| Crystal | Theory | Remark | Result |
|---|---|---|---|
| Pt2Si on top of ZnSe(001) | r²SCAN with HSE06 band edges | this method failed a lab check: a barrier's change between two contacts on one III–V crystal; this method failed a lab check: a barrier's change between two nitrides or other such compounds on Si or Ge | electron barrier 0.86 eV; hole barrier 1.43 eV |
| fcc Pt(111) on cubic ThN(111) | r²SCAN+rVV10 | - | work of separation 5.58 J/m²; shortest distance across 2.75 Å; contact potential 2.17 eV |